Calculated properties

Within r2SCAN, Ca2MgPuO6 (space group P21/c) is found to have a conduction-band effective mass at 10° from the a axis of 9.8 mₑ, a me* at 10° from the ab-plane normal of 13 mₑ and a me*[010] of 16 mₑ.

Within r2SCAN+rVV10, C6H3B3F9K3 (space group P-1, #2) is found to have a conduction-band effective mass at 18° from [101] of 12 mₑ, a conduction-band effective mass at 13° from [11−1] of 24 mₑ and a conduction-band effective mass at 25° from [1−10] of 36 mₑ.

TlAgCoCl4 (space group I-4, #82) was studied in r2SCAN+U+rVV10, where its electron mass m* in the basal (ab) plane equals 18 mₑ.

Within r2SCAN, ZnTiWO6 (space group P-31c, #163) is found to have an electron mass m* in the basal (ab) plane of 1.5 mₑ and an electron m* (∥ c) of 2.6 mₑ.

Within r2SCAN+rVV10, C10H10N8Ni (space group P-1, #2) is found to have an electron effective mass me* at 3° from c of 42 mₑ.

PbCrPa2O8 (space group Cmmm, #65) was studied in r2SCAN, where its electron m* (∥ c) equals 0.80 mₑ, its me*[010] equals 0.93 mₑ and its electron mass parallel to the a-axis equals 4.1 mₑ.

Within r2SCAN+rVV10, C14H23NOSi (space group P-1, #2) is found to have a conduction-band effective mass at 17° from [111] of 1.0 mₑ, a conduction-band effective mass at 9° to the b direction of 1.3 mₑ and a conduction-band effective mass at 23° from [10−1] of 1.7 mₑ.

Ag2NpBr5 (space group P1, #1) was studied in r2SCAN+rVV10, where its conduction-band effective mass at 2° from the a axis equals 5.6 mₑ.